Relaxed structures from a DFT study of Cd substituting for Al at the Σ7 (321)[-111] symmetric tilt grain boundary in fcc Al; one Cd atom per 0.30 nm² of boundary, pulled along its normal at 0 K with the lateral lattice held, 52-site bicrystal 4.9 Å across at its narrowest with boundaries 14 Å apart

They can include metastable forms, forms that only their symmetry keeps from distorting, and reference structures, such as a clean host or a free molecule. Many lattices were held, and may come from another functional. Learned potentials proposed many of the starting structures, and made any amorphous part.

A periodic cell (50 Al and 2 Cd atoms), relaxed in PBEsol with the lattice held, which leaves a tensile stress of 6.9 GPa along z:
52
Lattice="4.6375 4.338 0 -2.3188 4.338 0 0 0 34.8405" pbc="T T T"
Al 1.164 6.688 1.382
Al 1.2 3.924 1.948
Al -1.124 2.668 3.03
Al 3.541 4.2 3.631
Al 1.149 5.722 4.196
Al 1.169 2.949 4.721
Al -1.168 4.514 5.346
Al 3.46 6.061 5.921
Al 3.447 3.268 6.501
Al 1.13 4.795 7.059
Al 1.138 2.01 7.693
Al -1.201 3.549 8.227
Al 3.427 5.095 8.812
Al 1.114 6.646 9.406
Al 1.104 3.847 9.969
Al 1.106 1.052 10.573
Al -1.227 2.596 11.155
Al 3.422 4.154 11.702
Al 1.097 5.671 12.281
Al 1.055 2.888 12.847
Al -1.237 4.445 13.519
Al 3.426 6.004 14.18
Al 3.378 3.189 14.47
Al 1.096 4.766 15.214
Al 1.125 1.988 15.827
Cd 3.187 5.508 17.334
Al 1.143 1.972 18.802
Al 1.106 4.736 19.367
Al 3.431 5.994 20.448
Al -1.235 4.462 21.051
Al 1.158 2.941 21.616
Al 1.139 5.713 22.14
Al 3.475 4.149 22.766
Al -1.154 2.601 23.343
Al -1.14 5.395 23.921
Al 1.176 3.868 24.479
Al 1.169 6.654 25.114
Al 3.507 5.113 25.648
Al -1.119 3.567 26.233
Al 1.193 2.016 26.826
Al 1.204 4.815 27.39
Al 1.202 7.609 27.993
Al 3.535 6.065 28.576
Al -1.114 4.506 29.122
Al 1.212 2.991 29.701
Al 1.253 5.774 30.267
Al 3.544 4.217 30.94
Al -1.118 2.657 31.602
Al -1.069 5.472 31.889
Al 1.211 3.895 32.635
Al 1.184 6.674 33.247
Cd -0.88 3.148 34.754

A periodic cell (50 Al and 2 Cd atoms), relaxed in PBEsol with the lattice held, which leaves a tensile stress of 6.4 GPa along z:
52
Lattice="4.6375 4.338 0 -2.3188 4.338 0 0 0 33.3288" pbc="T T T"
Al 1.338 6.065 1.079
Al 1.439 3.344 1.491
Al -0.886 2.085 2.71
Al 3.76 3.614 3.302
Al 1.384 5.121 3.833
Al 1.41 2.355 4.368
Al -0.923 3.92 4.976
Al 3.705 5.464 5.584
Al 1.382 7.007 6.143
Al 1.38 4.195 6.697
Al 1.39 1.411 7.301
Al -0.947 2.953 7.864
Al 3.691 4.497 8.438
Al 1.368 6.042 9.021
Al 1.366 3.253 9.574
Al -0.957 4.798 10.179
Al -0.967 1.996 10.739
Al 3.671 3.547 11.309
Al 1.346 5.083 11.917
Al 1.318 2.3 12.451
Al -0.96 3.826 13.088
Al 3.634 5.367 13.638
Al 1.329 6.949 14.132
Al 1.334 4.183 14.987
Al 1.341 1.38 15.253
Cd 3.175 6.04 16.476
Al 0.968 2.595 17.745
Al 0.867 5.317 18.157
Al 3.192 6.577 19.375
Al -1.454 5.047 19.967
Al 0.922 3.54 20.499
Al 0.897 6.306 21.034
Al 3.23 4.741 21.64
Al -1.4 3.197 22.25
Al 0.924 1.654 22.809
Al 0.927 4.467 23.362
Al 0.916 7.251 23.967
Al 3.253 5.708 24.53
Al -1.385 4.165 25.103
Al 0.937 2.62 25.687
Al 0.939 5.41 26.239
Al 3.262 3.864 26.845
Al 3.271 6.667 27.405
Al -1.366 5.115 27.974
Al 0.959 3.58 28.582
Al 0.987 6.363 29.117
Al 3.265 4.837 29.753
Al -1.329 3.297 30.304
Al 0.976 1.716 30.797
Al 0.971 4.482 31.655
Al 0.964 7.285 31.919
Cd -0.866 2.619 33.14

A periodic cell (50 Al and 2 Cd atoms), relaxed in RPBE with the lattice held, which leaves a compressive stress of 0.9 GPa along z:
52
Lattice="4.6915 4.3885 0 -2.3458 4.3885 0 0 0 29.1288" pbc="T T T"
Al 1.19 1.601 0.632
Cd -1.475 3.03 0.632
Al 1.133 4.376 0.628
Al 3.52 4.735 2.018
Al 1.147 6.313 2.547
Al 1.146 3.379 3.117
Al -1.169 4.979 3.508
Al 3.507 6.587 4.12
Al 3.517 3.765 4.691
Al 1.164 5.315 5.22
Al 1.167 2.473 5.771
Al -1.172 4.069 6.292
Al 3.507 5.639 6.827
Al 1.173 7.205 7.371
Al 1.172 4.381 7.911
Al 1.17 1.557 8.451
Al -1.163 3.123 8.996
Al 3.516 4.693 9.529
Al 1.177 6.289 10.05
Al 1.18 3.446 10.602
Al -1.173 4.997 11.132
Al -1.162 2.174 11.704
Al 3.511 3.781 12.313
Al 1.197 5.382 12.702
Al 1.195 2.448 13.279
Al -1.182 4.029 13.806
Al 1.207 4.394 15.192
Cd 3.815 5.74 15.201
Al 1.151 7.17 15.196
Al -1.178 4.035 16.583
Al 1.196 2.456 17.111
Al 1.197 5.389 17.682
Al 3.512 3.787 18.075
Al -1.164 2.18 18.684
Al -1.174 5.003 19.256
Al 1.178 3.454 19.785
Al 1.175 6.296 20.336
Al 3.513 4.7 20.858
Al -1.165 3.13 21.391
Al 1.168 1.564 21.935
Al 1.17 4.389 22.476
Al 1.171 7.212 23.015
Al 3.504 5.647 23.561
Al -1.175 4.077 24.094
Al 1.164 2.482 24.614
Al 1.16 5.324 25.168
Al 3.513 3.774 25.696
Al 3.502 6.596 26.269
Al -1.171 4.989 26.878
Al 1.142 3.388 27.266
Al 1.143 6.322 27.845
Al 3.521 4.741 28.37

A periodic cell (50 Al and 2 Cd atoms), relaxed in RPBE with the lattice held, which leaves a tensile stress of 1.9 GPa along z:
52
Lattice="4.6915 4.3885 0 -2.3458 4.3885 0 0 0 30.0027" pbc="T T T"
Al 1.23 1.609 0.641
Al 1.185 4.395 0.646
Cd -1.464 3.025 0.659
Al 3.562 4.749 2.087
Al 1.169 6.31 2.654
Al 1.161 3.399 3.207
Al -1.158 4.997 3.652
Al -1.173 2.206 4.264
Al 3.521 3.773 4.84
Al 1.168 5.322 5.391
Al 1.168 2.488 5.95
Al -1.176 4.074 6.496
Al 3.504 5.644 7.037
Al 1.163 7.208 7.598
Al 1.161 4.384 8.149
Al 1.157 1.559 8.7
Al -1.183 3.125 9.261
Al 3.497 4.695 9.803
Al 1.151 6.282 10.347
Al 1.152 3.446 10.907
Al -1.202 4.995 11.459
Al 3.493 6.563 12.034
Al 3.479 3.773 12.648
Al 1.159 5.369 13.086
Al 1.149 2.456 13.645
Al -1.238 4.02 14.214
Al 1.151 4.38 15.645
Al 1.108 7.166 15.635
Cd 3.801 5.749 15.675
Al -1.222 4.03 17.09
Al 1.175 2.467 17.656
Al 1.181 5.375 18.208
Al 3.499 3.777 18.655
Al 3.515 6.569 19.265
Al -1.18 5.002 19.841
Al 1.172 3.453 20.393
Al 1.171 6.287 20.951
Al 3.516 4.701 21.497
Al -1.165 3.13 22.039
Al 1.175 1.564 22.599
Al 1.178 4.387 23.15
Al 1.18 7.212 23.701
Al 3.52 5.647 24.263
Al -1.16 4.077 24.804
Al 1.184 2.49 25.35
Al 1.183 5.326 25.908
Al 3.536 3.776 26.46
Al -1.159 2.208 27.036
Al -1.145 4.998 27.649
Al 1.175 3.402 28.09
Al 1.183 6.314 28.644
Al 3.572 4.751 29.215

A periodic cell (50 Al and 2 Cd atoms), relaxed in RPBE with the lattice held, which leaves a tensile stress of 3.9 GPa along z:
52
Lattice="4.6915 4.3885 0 -2.3458 4.3885 0 0 0 30.8766" pbc="T T T"
Al 1.27 1.632 0.641
Cd -1.459 3.031 0.692
Al 1.241 4.427 0.659
Al 3.601 4.765 2.168
Al 1.19 6.309 2.762
Al 1.179 3.417 3.292
Al -1.14 5.011 3.807
Al -1.157 2.21 4.412
Al 3.528 3.773 4.991
Al 1.182 5.324 5.564
Al 1.177 2.494 6.128
Al -1.173 4.072 6.694
Al 3.511 5.641 7.248
Al 1.161 7.204 7.819
Al 1.157 4.378 8.384
Al 1.154 1.552 8.948
Al -1.195 3.115 9.52
Al 3.488 4.683 10.073
Al 1.138 6.262 10.638
Al 1.135 3.43 11.205
Al -1.213 4.98 11.777
Al 3.472 6.544 12.355
Al 3.459 3.746 12.968
Al 1.135 5.338 13.465
Al 1.121 2.445 14.004
Al -1.278 3.992 14.607
Al 1.102 4.343 16.097
Cd 3.804 5.74 16.131
Al 1.073 7.139 16.066
Al -1.256 4.006 17.607
Al 1.158 2.462 18.201
Al 1.167 5.355 18.731
Al 3.486 3.761 19.246
Al 3.504 6.561 19.852
Al -1.182 4.998 20.43
Al 1.164 3.447 21.002
Al 1.168 6.276 21.567
Al 3.519 4.698 22.134
Al -1.165 3.13 22.687
Al 1.185 1.568 23.258
Al 1.188 4.393 23.823
Al 1.192 7.219 24.387
Al 3.541 5.657 24.958
Al -1.142 4.088 25.512
Al 1.208 2.509 26.078
Al 1.211 5.341 26.643
Al 3.559 3.79 27.217
Al -1.128 2.226 27.793
Al -1.114 5.024 28.408
Al 1.209 3.432 28.904
Al 1.223 6.327 29.443
Al 3.622 4.781 30.047

A periodic cell (50 Al and 2 Cd atoms), relaxed in RPBE with the lattice held, which leaves a tensile stress of 5.0 GPa along z:
52
Lattice="4.6915 4.3885 0 -2.3458 4.3885 0 0 0 31.7504" pbc="T T T"
Al 1.414 1.742 0.237
Al 1.287 4.494 0.596
Cd -1.404 3.068 1.044
Al 3.423 4.644 2.349
Al 0.955 6.186 2.877
Al 0.962 3.325 3.359
Al -1.336 4.926 4.034
Al 3.313 6.498 4.573
Al 3.301 3.664 5.176
Al 0.971 5.223 5.756
Al 0.954 2.404 6.319
Al -1.395 3.975 6.905
Al 3.292 5.54 7.466
Al 0.937 7.095 8.047
Al 0.939 4.274 8.623
Al 0.934 1.444 9.197
Al -1.416 3.009 9.773
Al 3.266 4.578 10.337
Al 0.916 6.15 10.915
Al 0.916 3.306 11.499
Al -1.44 4.861 12.086
Al 3.245 6.434 12.664
Al 3.248 3.629 13.265
Al 0.9 5.198 13.756
Al 0.85 2.327 14.354
Al -1.466 3.912 15.041
Al 0.923 7.033 16.09
Al 1.053 4.283 16.47
Cd 3.744 5.703 16.933
Al -1.073 4.134 18.234
Al 1.394 2.589 18.755
Al 1.384 5.447 19.251
Al 3.684 3.847 19.917
Al -0.965 2.277 20.455
Al -0.956 5.111 21.061
Al 1.376 3.552 21.641
Al 1.393 6.371 22.202
Al 3.741 4.8 22.789
Al -0.946 3.234 23.351
Al 1.409 1.679 23.932
Al 1.406 4.5 24.507
Al 1.41 7.33 25.082
Al 3.76 5.766 25.656
Al -0.922 4.197 26.221
Al 1.427 2.625 26.799
Al 1.427 5.468 27.383
Al 3.781 3.914 27.968
Al -0.904 2.341 28.547
Al -0.908 5.145 29.152
Al 1.441 3.575 29.642
Al 1.488 6.45 30.235
Al 3.806 4.867 30.921

A periodic cell (50 Al and 2 Cd atoms), relaxed in RPBE with the lattice held, which leaves a tensile stress of 5.1 GPa along z:
52
Lattice="4.6915 4.3885 0 -2.3458 4.3885 0 0 0 32.6243" pbc="T T T"
Al 1.905 2.447 0.049
Al 1.819 5.252 0.439
Cd -1.205 3.58 1.05
Al 2.822 3.852 2.603
Al 0.471 5.445 3.051
Al 0.481 2.621 3.756
Al -1.863 4.195 4.174
Al 2.811 5.768 4.831
Al 2.834 2.928 5.457
Al 0.455 4.495 6.003
Al 0.46 1.656 6.584
Al 2.807 7.623 7.156
Al 2.794 4.796 7.722
Al 0.451 6.356 8.321
Al 0.45 3.527 8.881
Al 0.448 0.703 9.455
Al 2.792 6.658 10.032
Al 2.786 3.836 10.588
Al 0.439 5.407 11.186
Al 0.43 2.563 11.759
Al -1.918 4.128 12.353
Al 2.774 5.687 12.931
Al 2.748 2.877 13.493
Al 0.427 4.456 14.045
Al 0.376 1.594 14.656
Al 2.706 7.546 15.217
Al 0.431 6.332 16.362
Al 0.516 3.526 16.751
Cd 3.543 5.193 17.361
Al -0.485 4.928 18.915
Al 1.865 3.335 19.363
Al 1.855 6.159 20.067
Al 4.2 4.586 20.485
Al -0.474 3.012 21.144
Al -0.497 5.852 21.769
Al 1.882 4.285 22.315
Al 1.877 7.124 22.895
Al -0.47 1.156 23.468
Al -0.457 3.984 24.035
Al 1.887 2.423 24.633
Al 1.888 5.252 25.193
Al 1.889 8.076 25.767
Al -0.455 2.121 26.344
Al -0.448 4.943 26.9
Al 1.898 3.372 27.498
Al 1.907 6.215 28.071
Al 4.255 4.65 28.666
Al -0.437 3.092 29.243
Al -0.411 5.902 29.805
Al 1.91 4.322 30.357
Al 1.961 7.184 30.968
Al -0.37 1.231 31.529

A periodic cell (50 Al and 2 Cd atoms), relaxed in RPBE with the lattice held, which leaves a tensile stress of 5.9 GPa along z:
52
Lattice="4.6915 4.3885 0 -2.3458 4.3885 0 0 0 33.4982" pbc="T T T"
Al 1.744 5.294 0.463
Cd -1.384 3.836 1.035
Al 2.805 3.766 2.632
Al 0.529 5.363 3.241
Al 0.575 2.559 4.022
Al -1.832 4.095 4.279
Al 2.883 5.676 4.986
Al 2.925 2.86 5.661
Al 0.524 4.429 6.228
Al 0.528 1.578 6.807
Al 2.883 7.546 7.372
Al 2.868 4.723 7.949
Al 0.52 6.283 8.555
Al 0.517 3.451 9.128
Al 0.519 0.628 9.724
Al 2.855 6.587 10.295
Al 2.849 3.762 10.854
Al 0.5 5.328 11.476
Al 0.49 2.487 12.049
Al -1.854 4.055 12.662
Al 2.833 5.607 13.222
Al 2.805 2.795 13.783
Al 0.491 4.375 14.386
Al 0.419 1.537 14.996
Al 2.781 7.473 15.537
Al 0.464 6.263 16.624
Al 0.584 3.489 17.209
Cd 3.763 4.912 17.797
Al -0.461 5.006 19.393
Al 1.816 3.41 19.987
Al 1.768 6.213 20.78
Al 4.172 4.677 21.039
Al -0.54 3.097 21.74
Al -0.584 5.914 22.415
Al 1.817 4.343 22.983
Al 1.812 7.197 23.562
Al -0.544 1.228 24.127
Al -0.529 4.051 24.702
Al 1.819 2.492 25.31
Al 1.821 5.325 25.882
Al 1.818 8.148 26.478
Al -0.517 2.19 27.049
Al -0.512 5.015 27.608
Al 1.836 3.449 28.229
Al 1.845 6.29 28.802
Al 4.189 4.723 29.414
Al -0.499 3.171 29.976
Al -0.472 5.983 30.537
Al 1.844 4.405 31.137
Al 1.915 7.242 31.748
Al -0.447 1.303 32.292
Al 1.865 2.521 33.375

A periodic cell (50 Al and 2 Cd atoms), relaxed in RPBE with the lattice held, which leaves a tensile stress of 4.7 GPa along z:
52
Lattice="4.6915 4.3885 0 -2.3458 4.3885 0 0 0 34.372" pbc="T T T"
Al 2.307 4.561 0.105
Cd 0.272 0.994 1.544
Al 2.344 4.536 3.035
Al 0.069 6.137 3.655
Al 0.083 3.34 4.364
Al 0.047 0.496 4.664
Al 2.422 6.463 5.301
Al 2.444 3.644 5.97
Al 0.062 5.219 6.533
Al 0.06 2.362 7.11
Al 2.417 8.331 7.641
Al 2.405 5.507 8.216
Al 2.408 2.679 8.814
Al 0.054 4.237 9.37
Al 0.063 1.416 9.951
Al 2.401 7.369 10.528
Al 2.383 4.541 11.058
Al 0.048 6.116 11.677
Al 0.05 3.267 12.231
Al 0.039 0.445 12.803
Al 2.377 6.397 13.386
Al 2.355 3.601 13.99
Al 0.034 5.182 14.499
Al -0.045 2.333 15.075
Al 2.34 8.278 15.653
Al 2.315 2.61 16.724
Al 0.045 4.222 17.291
Cd 2.082 7.789 18.731
Al 0.009 4.244 20.221
Al 2.283 2.642 20.839
Al 2.271 5.439 21.549
Al 2.306 8.283 21.849
Al -0.069 2.317 22.485
Al -0.091 5.136 23.155
Al 2.291 3.561 23.717
Al 2.292 6.418 24.295
Al -0.065 0.45 24.826
Al -0.052 3.274 25.401
Al -0.055 6.102 25.999
Al 2.298 4.544 26.555
Al 2.29 7.365 27.136
Al -0.049 1.412 27.713
Al -0.031 4.241 28.243
Al 2.304 2.666 28.863
Al 2.302 5.515 29.416
Al 2.313 8.337 29.988
Al -0.025 2.385 30.571
Al -0.003 5.182 31.176
Al 2.318 3.6 31.685
Al 2.397 6.45 32.26
Al 0.012 0.505 32.838
Al 0.037 6.173 33.909

A periodic cell (50 Al and 2 Cd atoms), relaxed in RPBE with the lattice held, which leaves a tensile stress of 5.3 GPa along z:
52
Lattice="4.6915 4.3885 0 -2.3458 4.3885 0 0 0 35.2459" pbc="T T T"
Al 2.324 4.548 0.011
Cd 0.304 1.001 1.566
Al 2.361 4.549 3.174
Al 0.082 6.155 3.856
Al 0.117 3.37 4.592
Al 0.056 0.518 4.825
Al 2.446 6.488 5.504
Al 2.473 3.68 6.184
Al 0.083 5.255 6.759
Al 0.083 2.394 7.34
Al 2.439 8.36 7.861
Al 2.425 5.536 8.447
Al 2.432 2.709 9.055
Al 0.074 4.264 9.614
Al 0.081 1.442 10.202
Al 2.42 7.397 10.787
Al 2.401 4.565 11.315
Al 0.064 6.137 11.943
Al 0.068 3.291 12.5
Al 0.054 0.469 13.087
Al 2.39 6.42 13.655
Al 2.368 3.622 14.27
Al 0.046 5.206 14.792
Al -0.036 2.362 15.368
Al 2.345 8.3 15.957
Al 2.319 2.635 17.025
Al 0.022 4.237 17.626
Cd 2.046 7.782 19.191
Al -0.012 4.234 20.806
Al 2.267 2.628 21.485
Al 2.232 5.413 22.223
Al 2.292 8.264 22.457
Al -0.096 2.295 23.134
Al -0.124 5.104 23.814
Al 2.266 3.529 24.39
Al 2.266 6.39 24.971
Al -0.09 0.423 25.491
Al -0.077 3.248 26.077
Al -0.083 6.075 26.686
Al 2.275 4.52 27.244
Al 2.267 7.343 27.833
Al -0.072 1.387 28.417
Al -0.054 4.218 28.945
Al 2.284 2.647 29.573
Al 2.28 5.493 30.13
Al 2.293 8.315 30.716
Al -0.043 2.364 31.285
Al -0.021 5.162 31.9
Al 2.3 3.579 32.422
Al 2.383 6.422 32.997
Al 0.002 0.483 33.587
Al 0.028 6.151 34.654

A periodic cell (50 Al and 2 Cd atoms), relaxed in RPBE with the lattice held, which leaves a tensile stress of 6.1 GPa along z:
52
Lattice="4.6915 4.3885 0 -2.3458 4.3885 0 0 0 33.7167" pbc="T T T"
Al 1.75 5.289 0.46
Cd -1.374 3.834 1.032
Al 2.805 3.771 2.654
Al 0.533 5.368 3.276
Al 0.584 2.568 4.076
Al -1.832 4.1 4.312
Al 2.885 5.682 5.025
Al 2.931 2.868 5.711
Al 0.526 4.436 6.282
Al 0.529 1.582 6.857
Al 2.887 7.55 7.425
Al 2.871 4.728 8.002
Al 0.522 6.286 8.612
Al 0.52 3.454 9.188
Al 0.522 0.631 9.788
Al 2.856 6.589 10.359
Al 2.851 3.763 10.919
Al 0.502 5.327 11.546
Al 0.492 2.486 12.117
Al -1.852 4.053 12.734
Al 2.834 5.605 13.293
Al 2.806 2.793 13.856
Al 0.492 4.373 14.467
Al 0.418 1.54 15.073
Al 2.781 7.475 15.616
Al 0.461 6.262 16.699
Al 0.585 3.489 17.312
Cd 3.74 4.927 17.899
Al -0.455 5.003 19.517
Al 1.813 3.403 20.136
Al 1.762 6.205 20.941
Al 4.177 4.674 21.174
Al -0.54 3.094 21.889
Al -0.588 5.907 22.575
Al 1.818 4.338 23.145
Al 1.814 7.193 23.722
Al -0.543 1.224 24.289
Al -0.528 4.048 24.868
Al 1.821 2.489 25.476
Al 1.822 5.323 26.051
Al 1.82 8.146 26.651
Al -0.515 2.188 27.223
Al -0.509 5.014 27.783
Al 1.839 3.45 28.41
Al 1.848 6.291 28.982
Al 4.192 4.724 29.598
Al -0.494 3.172 30.159
Al -0.467 5.985 30.721
Al 1.848 4.406 31.331
Al 1.922 7.239 31.938
Al -0.442 1.302 32.483
Al 1.875 2.519 33.563
